DFT results

| compound | space group | system | functional | net spin moment of the cell [μB] | largest spin moment on one atom [μB] |
|---|---|---|---|---|---|
| tetragonal Sr₂MnTe₂F₂ | P4̄m2, No. 115 | bismuth-on-manganese substitution, 1 out of 4 | r²SCAN | 4 | 4.460 |